(103)[010] symmetric tilt grain boundary in C11b MoSi2, pulled along its normal at 0 K with the lateral lattice held, 36-site bicrystal 3.2 Å across at its narrowest with boundaries 12 Å apart, 450 eV cutoff, strain counted from the clean bicrystal's length, tension positive by RPBE => normal stress (at 14.25% strain) 30.6 GPa
CdCl2-on-GaSe bilayer (parallel, AbbA BcA → AbbA CaB sliding), sites lettered from the bottom, anions in capitals, strained to a common lattice by DFT (LDA) (remark: not checked against measurements) => peak interlayer shear stress (out of AbbA CaB stacking) 255 MPa
reaction AlH(CH3)2* → AlH(CH3)* + CH3* on Al/Sc-terminated Al3Sc(111) precovered with 8.6 CH3 per nm², 1.16 nm² cell by RPBE//rev-vdW-DF2 (remark: it binds differently on the clean surface) => energy of the transition state less that on the clean surface, both relative to the gas 2.85 eV
a-HfOF2, reaction Hf* + 4 F* + PMe3(g) → Hf vacancy + HfF4(PMe3)(g) at a top Hf atom (originally bonded to 6 F), 1.39 nm² cell by HSE06-D3(BJ)//r2SCAN+rVV10 (remark: not checked against measurements; one site of one small amorphous model) => overall reaction energy per atom removed 1.57 eV
a-HfO2 on a-Al2O3, O atom (bonded to 4 Hf at 2.00 to 2.37 Å; 2.2 Å from the defect's centre; 2.2 Å into the amorphous HfO2 from the interface) at an O vacancy (charge 0; 0.5 Å into the amorphous HfO2 from the interface) in a stack by HSE06 ΔSCF (remark: atoms' shifts narrowly missed their lab check; one small model of the interface) => core-level O 1s binding-energy shift (relative to the same atom without the defect) 0.42 eV
β-Si3N4, Tc_Si, charge +2, spin 1/2, about Cs symmetry, nucleus: Tc with 4 N at 1.82 to 1.85 Å, part of the defect and with the most spin by PBEsol on HSE06 geometries => net spin on the atom (in its Voronoi cell) 0.598 electrons
4H-SiC [P63mc], Sc on Si's site next to interstitial C, 4H polytype, charge -2, spin 1/2, on the quasi-cubic site of Si, about Cs symmetry, nucleus: Si with 4 C at 1.73 to 1.88 Å, 1.73 Å from the atom with the most spin, mean of 2 alike by PBEsol on HSE06 geometries => net spin on the atom (in its Voronoi cell) 0.025 electrons
aqueous conversion of [Fe(C4H5O6)(H2O)4]⁺ (octahedral, quintet, ligand bound by 1 alcohol OH and 1 carboxyl O, protonated at alcohol O, carboxyl O and coordinated alcohol O) to [Fe(C4H5O6)(H2O)5]⁺ (octahedral, quintet, ligand bound by 1 carboxyl O, protonated at alcohol O ×2 and carboxyl O), balanced by liquid water; ligand, in any protonation state: L-tartrate by ωB97M-V/SMD//B3LYP-D4 with 12 explicit outer waters and a learned potential's vibrations (remark: not checked against measurements; unsure by about 10 kJ/mol) => standard Gibbs energy change at 25 °C 17.0 kJ/mol
diamond-cubic Ge, Al_Ge–N_Ge, net spin 1 μB at charge -1 and 0 μB at charge -2 by DD-r2SCAN (remark: one charge is never the lowest (negative U)) => transition level above valence band (-1/-2) 0.50 eV, transition level below conduction band (-1/-2) 0.21 eV
BP [F-43m], N on P's site at the B core of the 30° Shockley partial, Burgers vector 1/6⟨112⟩, line along ⟨110⟩, glide plane (111), core structure: glide set, with its core atoms paired along the line, one defect per 12.8 Å of line by DFT (r2SCAN) (remark: this method missed its lab check in Si) => binding energy to the dislocation (positive if they attract, charge 0) 0.62 eV
amorphous In-Ga-Zn oxide (In:Ga:Zn = 10:1:1), In atom (with a share of the trapped electrons; neighbours O at 2.14, 2.15, 2.17 and 2.30 Å; nearest metal In at 3.00 Å; 1.72 Å from the defect) at an O vacancy (charge 0; the missing O was bonded to 4 In; nearest metals In at 1.7 Å, In at 2.0 Å, In at 2.5 Å, In at 2.9 Å and Zn at 3.7 Å) by r2SCAN ΔSCF (remark: not checked against measurements; a learned potential made the glass) => core-level In 3d binding-energy shift (relative to its element's mean in the defect-free film) -0.13 eV
Ru [P63/mmc], interstitial O paired with Mo substituting for Ru, 96-site supercell, 2.78 Å apart, sharing 3 host neighbours, O beside 4 Ru by DFT (r2SCAN) => change in the relaxation volume on pairing -0.2 Å³, largest displacement of a host atom 0.36 Å, Bader charge of Mo 0.82 e, shortest Mo-Ru distance 2.63 Å, displacement of Mo off the lattice site 0.03 Å, Bader charge of O -0.97 e
Ge dangling bond (back-bonds to two Ge and one Si) near the interface of SiO2 on strain-relaxed Si0.25Ge0.75(001), 0.5 Å into the Si0.25Ge0.75 from interface 2, total charge 0, reaction: Ge• + HF → Ge-F + H by r2SCAN+rVV10 + transition-state theory with a kT/h prefactor (remark: one path at one site in one model; a route with other bond changes is lower; not checked against measurements) => log10 of the zero-point-corrected forward rate per second (at 125 °C) -6.8, log10 of the zero-point-corrected forward rate per second (at 400 °C) 1.5, log10 of the zero-point-corrected reverse rate per second (at 125 °C) 7.8, log10 of the zero-point-corrected reverse rate per second (at 400 °C) 10.1
splitting of chemisorbed AlClI2 into adsorbed AlI2 and a chlorine adatom on Al-terminated NiAl(100) by RPBE//rev-vdW-DF2 => activation barrier from the adsorbed reactant 0.56 eV, energy of the transition state relative to the gas-phase reactant -1.49 eV
bare monoclinic HfO2(001), surface Hf atom (bonded to 5 O, and to F of the adsorbate; 0.9 Å below the adsorbate-free surface's top heavy atom) beside intact adsorbed CHF3, coverage 0.95 per nm² by PBEsol ΔSCF on r2SCAN+rVV10 geometries (remark: its lab check passed, but had no case like this; the surface is metastable, as it has a lower form; a bond of the surface opens; less sure for a transition metal in a compound) => core-level Hf 4f7/2 binding-energy shift (relative to the substrate's own line) -0.06 eV
NO* dissociation to N* and O* on the Ir(100) surface by r2SCAN+rVV10//rev-vdW-DF2 (remark: not checked against measurements) => reaction energy (each species adsorbed separately) -0.79 eV
gas-phase reaction CpRh(C4H6) + HI → Rh(CH2CHCHCH2)I + C5H6 by CCSD(T)//ωB97X-D3(BJ) (remark: the same calculation in ωB97M-V missed its lab check on transition metals' reaction enthalpies) => reaction enthalpy at 298 K 73.5 kJ/mol
ordered Mg0.5Zn0.5Se [P-4m2], Ga_Mg, an ordered alloy, in the growth that favours it most, with chemical potentials relative to the elements of 0 eV for Ga and -1.59 eV for Mg by r2SCAN+rVV10 with HSE06 band edges (remark: not checked against measurements) => formation energy with Fermi level at valence band top (charge +1) -1.62 eV, formation energy with Fermi level at valence band top (charge -1) 3.93 eV, formation energy with Fermi level in mid gap -0.15 eV
Ga2O3 (amorphous), reaction Ga-O + H2 → Ga-H + H-O of one molecule with one Ga-O bond, at one 1.78 Å bond picked for a low transition state and for a low product, with the attacked Ga bonded to 4 O, and the leaving O to 2 Ga at an angle of 140° to the bond by r2SCAN on r2SCAN+rVV10 geometries (remark: not checked against measurements; a learned potential made the glass; the search is unsure in glasses with a metal) => energy of the molecule beside the bond before it reacts (relative to the free gas and the empty glass) 0.34 eV
Si-doped InGaZnO4 (R3m, 4% of Ga sites, 4.9×10²⁰ cm⁻³), crystal with Ga and Zn in separate layers, periodic array of neutral dopants, at the undoped r2SCAN lattice, no spin-orbit coupling by DFT (r2SCAN) (remark: not checked against measurements) => Fermi level above the conduction band edge 0.788 eV
bare (111)-oriented nickel surface, ordered monolayer of the thiol C6HF5S (R-SH → RS* + ½ H2, R = pentafluorophenyl) by rev-vdW-DF2 (remark: not checked against measurements; a small difference, which magnifies errors) => reaction energy per added molecule (on going from 3.21 to 3.85 per nm², negative if favourable) -1.4 eV
H loss from adsorbed SiH4 to give SiH3* and H* on Mo(110) after preadsorption of 2.3 C5H5 per nm², 1.75 nm² cell by optB88-vdW//rev-vdW-DF2 (remark: not checked against measurements; an adsorbed state may be short-lived; it may split as it lands) => reaction energy (each species adsorbed separately) -0.45 eV
attack of HF in water that breaks the Si-Si bond of SiF3-Si(SiH3)2GeH3 (a model cluster for SiGe), 3 further explicit waters, etchant at 1 mol/L, associative path by ωB97M-V/SMD//B3LYP-D4 (remark: this method missed its lab check; the change with temperature is unreliable; B3LYP-D4 and ωB97M-V disagree, so the saddle may be misplaced) => Gibbs energy barrier at 80 °C (largest rise from the reactants or any minimum reached first) 99.1 kJ/mol, log10 of the Eyring rate per bond in s⁻¹ (80 °C, 1 mol/L of etchant) -1.8
thermal ALD of IrSi on Si-terminated IrSi(011) (axes b < a < c) from Ir(EtCp)(cod), then Si2Cl6, then H2, doses: 10 Pa for 2 s then 100 Pa for 10 s then 100 Pa for 10 s, with 5 s purges, cod: 1,5-cyclooctadiene by a mean-field microkinetic model on r2SCAN+rVV10//rev-vdW-DF2 (worse than guessing on published processes) (remark: this model missed its lab check; growth from the precursor alone may be false; the model has no sink for the precursor's carbon, so any that stays limits growth; no growth of IrSi, with solid SiC favoured; that may be false, as this functional puts deposition too far uphill) => net Si growth per cycle (300 °C) 0.0082 atoms/nm², net Si growth per cycle (400 °C) 0.00 atoms/nm²